First-principles data

orthorhombic Zn₃Ti₂O₇ (Cmc2₁, #36) / r2SCAN / phonon thermal conductivity κ_ph in the direction where it is highest, from the Boltzmann equation with r2SCAN at 300 K 3.08 W/m-K
tetragonal Sc₃MgIr₂ (P4/mmm, #123) / r2SCAN / shear modulus 53 GPa / modulus of elasticity 132 GPa
orthorhombic Sc₄CO (Imma, #74) / anisotropic Eliashberg theory in r2SCAN / T_c (anisotropic Eliashberg, r2SCAN, any SOC correction included) 0.1 K
hexagonal Ti₃AlC₂ (P6₃/mmc, #194) / r2SCAN / minimum over directions of the phonon-limited resistivity ρ at 300 K (r2SCAN, with SOC correction if any) 12.36 uOhm cm
rhombohedral ordered Mg₀.₅Hg₀.₅Te (R3m, #160) / r2SCAN / phonon thermal conductivity κ_ph in the direction where it is highest, from the Boltzmann equation with r2SCAN at 300 K 2.01 W/m-K
hexagonal MgRh₆P₄ (P6̄m2, #187) / r2SCAN / hyperbolic window width ΔE 0.00 eV / CIE 1976 a,b chroma 3 / CIE 1976 lightness (L*) 73 / a* 3 / CIELAB yellow-blue coordinate b* -1 / plasma frequency anisotropy ω_p,mid/ω_p,max along the principal axes 0.95
CaCN2 (R-3m) / HSE06 / calculated lowest direct bandgap 5.64 eV
YCoGa3Ge (Cmcm) / anisotropic Eliashberg theory in r2SCAN / r2SCAN superconducting critical temperature from the anisotropic Eliashberg equations 0.0 K
tetragonal La₄Pb₂O (I4/mmm, #139) / r2SCAN, for the best-conducting or the mean polarisation (remark: above a zero of ε1 at 0.47 eV that is too damped to count) / first plasmon energy E_p (best-conducting or mean polarisation) 8.32 eV
Sr5Al6O14 (Cmc21), (110) surface / r2SCAN / surface formation energy 1.2 J m-2
hexagonal TmIrSn(303̄2) (P6̄2m, #189) / r2SCAN / electron work function 4.0 eV
cubic VCo (Pm3̄m, #221) / r2SCAN / bulk modulus 210 GPa
rocksalt BaTe (Fm3̄m, #225), temperature: 750 / Boltzmann equation in r2SCAN / mean phonon Γ/ω at 750 K (r2SCAN BTE) 3.93 %
double perovskite Sr₂CuTeO₆ / Meep, on r2SCAN+U with the gap of HSE06 / wire-grid polarizer extinction ratio at 248 nm 6.0 dB / WGP transmittance at 248 nm 77 %
chalcopyrite ZnGeSb₂ / r2SCAN+rVV10 / shear modulus 32 GPa / modulus of elasticity 81 GPa
SrMg(CO3)2 (R-3) / HSE06 / calculated lowest direct bandgap 7.27 eV / calculated fundamental gap including spin–orbit effects 7.06 eV
tetragonal RbPrTe₄ (P4/nbm, #125) / HSE06 (remark: 4f levels left out) / calculated bandgap 0.8 eV
trigonal BaLa₄Ti₄O₁₅ (P3c1, #158) / HSE06 / V/N 13 A^3/atom
Heusler ScNi₂Al / r2SCAN+rVV10 / magnetic moment per atom 0.0 Bohr magnetons per atom
cubic TaW (Fd3̄m, #227) / r2SCAN / enthalpy of formation -0.1 eV/atom
tetragonal Ba₃MnO₅ (I4/mcm, #140) / r2SCAN+U / bulk modulus 79 GPa
rhombohedral Ca₂InTaO₆(0001) (R3, #146) / r2SCAN / surface formation energy 1.4 J m-2
Ni2(TeO3)Cl2 (P21/m) / r2SCAN+U / largest atomic magnetic moment 1.68 μB / magnetisation μ_0M 0.00 T / lowest energy among non-FM spin configurations, referenced to FM -15 meV per magnetic atom
rhombohedral CsTl₄Sb₂ (R3̄m, #166), start: r²SCAN / G0W0@r2SCAN / inelastic lifetime τ of 2 eV electrons in the G0W0 approximation 6.3 fs / hot-electron inelastic mean free path at 2 eV calculated with G0W0 4.5 nm / τ_h at 2 eV (G₀W₀) 3.5 fs / hot-hole inelastic mean free path λ_h at 2 eV from one-shot GW 1.4 nm / hot-electron inelastic mean free path at 5 eV calculated with G0W0 1.14 nm